Crystal; Symmetry; System; Theory; Volume [Å³ per atom]
Sr4Cu5; No. 10; spin polarisation off; r2SCAN meta-GGA; 28.0
LiMgAs; F-43m; -; r2SCANh; 19.4